Q: What does HSE06 give for an N dangling bond (backed by three Ga) near the interface of SiO2 on the polar faces of GaN (1.0 Å into the GaN from interface 2, the N face, (000-1), of GaN against SiO2, total charge +1, reaction: N-H + H on an anion → bare N + H2) (remark: one path at one site in one model; not checked against measurements)?
A: The energy of the initial state relative to the neutral dangling bond alone, H2 in the gas and a hole at the valence edge of GaN is -4.91 eV.